Calculations on SbO2H5Cl6 (C2/c, No. 15) with r²SCAN+D4 yield a magnetization M of 0.00 μB per atom.
With r2SCAN meta-GGA, we obtain for BaAu2Se2 (Fmmm, No. 69) a magnetization M of 0.00 μB per atom.
With r2SCAN meta-GGA, we obtain for PdCr2O4 (I41/amd, No. 141) a magnetization M of 0.57 μB per atom.
Calculations on K2BaGeSe4 (I-42m, No. 121) with HSEsol yield a magnetization M of 0.00 μB per atom.
With r2SCAN meta-GGA, we obtain for BaSr3Nb2Mo2O12 (P222, No. 16) a magnetization M of 0.00 μB per atom.
With r2SCAN meta-GGA, we obtain for BaZrF6 (Fm-3m) a magnetization M of 0.00 μB per atom.
With DFT (PBE), we obtain for Ti3Ta3P2 (Fmm2, No. 42) a magnetization M of 0.00 μB per atom.
With PBE+U, we obtain for Ba2MnSbO6 (R-3m, No. 166) a magnetization M of 0.00 μB per atom.
With r2SCAN meta-GGA, we obtain for Ba2BN2H3 (I4mm, No. 107) a magnetization M of 0.00 μB per atom.
With r²SCAN+rVV10, we obtain for NbTe3Br6 (P1, No. 1) a magnetization M of 0.00 μB per atom.
Calculations on Na4SnO4 (P-1) with r2SCAN meta-GGA yield a magnetization M of 0.00 μB per atom.
With r2SCAN meta-GGA, we obtain for La2MgSb4 (P-4m2, No. 115) a magnetization M of 0.00 μB per atom.